We ran DFT-r2SCAN on rhombohedral CGaZr$_{2}$ (space group R3m, rhombohedral) (remark: doubtful: the cell's symmetry or starting geometry may have kept it from a lower structure) and found that its resistivity from phonons at 300 K (in the basal plane) is 24.40 μΩ cm, its resistivity from phonons at 300 K (along c) is 168.5 μΩ cm, its electron-phonon coupling constant λ is 0.530 and its electrons' mean free path at 300 K is 6.772 nm.

We ran DFT-PBEsol on tetragonal AlAuPd$_{2}$ (space group P4/mmm, tetragonal) (remark: without LO-TO splitting) and found that its highest zone-center phonon is 327 cm-1.

We ran DFT-PBEsol on cubic AlTe (aluminium monotelluride) (space group Fm-3m, cubic) and found that its density of states within about 0.4 eV of the Fermi level is 0.381 states/eV per atom.

When cubic Ag$_{6}$BMg$_{2}$ (space group Fm-3m, cubic) is calculated with BEEF-vdW, the density of states within about 0.2 eV of the Fermi level is 0.259 states/eV per atom.